DFT results

In experiments on Cu3Sn (phase not stated), the resistivity is 8.93 μΩ cm (298 K). Within r²SCAN, Cu3Sn in P63/mmc is found to have an intrinsic resistivity at 300 K of 7.3 μΩ-cm.
Within r²SCAN, Hf2CB in P4/nmm is found to have an intrinsic resistivity at 300 K of 10.9 μΩ-cm.
Ba2AgCu in P4/mmm was studied in PBEsol, where its intrinsic resistivity at 300 K equals 36.3 μΩ-cm.
Within r²SCAN, HfZrB2 in Amm2 is found to have an intrinsic resistivity at 300 K of 23.2 μΩ-cm.
TiCoAl2 in P4/mmm was studied in PBEsol, where its intrinsic resistivity at 300 K equals 16.2 μΩ-cm.
Ni2CuAl in I-4m2 was studied in PBEsol, where its intrinsic resistivity at 300 K equals 7.0 μΩ-cm.
Within r²SCAN, Nb2PtSi2 in Immm (with the lattice vectors of Nb2NiSi2) is found to have an intrinsic resistivity at 300 K of 17.8 μΩ-cm.
Ni3CuSn2 in P6/mmm was studied in r²SCAN, where its intrinsic resistivity at 300 K equals 7.4 μΩ-cm.
Ta2W3Ti2 in R-3m (with the lattice vectors of Ta2W3Mo2) was studied in PBEsol, where its intrinsic resistivity at 300 K equals 28.0 μΩ-cm.
Ta2Mo2CN in Imm2 was studied in PBEsol, where its intrinsic resistivity at 300 K equals 28.5 μΩ-cm.
Ca3Al4Zn2 in P-62m (with the lattice vectors of Ca3Al4Sn2) was studied in r²SCAN, where its intrinsic resistivity at 300 K equals 28.5 μΩ-cm.
Within PBEsol, MoRu2Ni in P-6m2 (at 1.5 GPa) is found to have an intrinsic resistivity at 300 K of 24.1 μΩ-cm.